DFT results

## La5IrS4 in I4/m
r2SCAN+rVV10 results
bulk elastic modulus: 77 GPa

## CaH4C4O6 in C2221
r²SCAN results
bulk elastic modulus: 55 GPa

## Sr6NbO8 in Fm-3m
r²SCAN results
bulk elastic modulus: 94 GPa

## SrPd4B in P6/mmm
r²SCAN results
bulk elastic modulus: 124 GPa

## double perovskite Sr2ErMoO6
r2SCAN+U results
bulk elastic modulus: 149 GPa

## Hf3ZrC2Sb2 in P3m1
r²SCAN results
bulk elastic modulus: 150 GPa

## Mg2Rh3Ge2 in R3m
r²SCAN results
bulk elastic modulus: 139 GPa

## lomonosovite (Na5Ti2Si2O9(PO4))
r²SCAN results
bulk elastic modulus: 94 GPa

## Nb11Mo in Cmmm
r²SCAN results
bulk elastic modulus: 181 GPa

## Zr2MnSi2 in C2/m
r²SCAN results
bulk elastic modulus: 135 GPa

## LaY3O6 in C2
r²SCAN results
bulk elastic modulus: 139 GPa

## CaLaAuIn in F-43m
r²SCAN results
bulk elastic modulus: 54 GPa

## NiIrAs in P4/nmm
r²SCAN results
bulk elastic modulus: 227 GPa

## Ba2MgAg3Al4 in P-4m2
r²SCAN results
bulk elastic modulus: 51 GPa

## Cu3Au-type PaIr3
r²SCAN results
bulk elastic modulus: 275 GPa

## antiperovskite Sc3InN
r²SCAN results
bulk elastic modulus: 113 GPa

## ordered Hf0.5Zr0.5In in Cmmm
r²SCAN results
bulk elastic modulus: 104 GPa

## CuInZrS3 in P21/m
r²SCAN results
bulk elastic modulus: 40 GPa

## Cu3InO6 in Cmmm
r²SCAN results
bulk elastic modulus: 190 GPa

## Rh3PdAl4 in P4/mmm
r²SCAN results
bulk elastic modulus: 201 GPa

## ordered Hf0.8Ti0.2N in I4/m
r²SCAN results
bulk elastic modulus: 271 GPa

## Bi5Ir2O12 in C2/m
r²SCAN results
bulk elastic modulus: 120 GPa

## Ca3Pd3Al8 in C2/m
r²SCAN results
bulk elastic modulus: 84 GPa

## Tl3Y2SbS6 in C2/m
r2SCAN+rVV10 results
bulk elastic modulus: 52 GPa